DFT results

Sc₂PdGe [P2₁/m]; r2SCAN meta-GGA; square root of the Fermi-surface average of v_F² 3.73 10⁵ m/s; ħω_p,a 1.25 eV; ħω_p,b 1.13 eV; c-axis plasma frequency 2.72 eV
PbTaSe2 [P-6m2]; r2SCAN meta-GGA; square root of the Fermi-surface average of v_F² 6.31 10⁵ m/s; ħω_p,a 4.67 eV; ħω_p,b 4.67 eV; c-axis plasma frequency 2.33 eV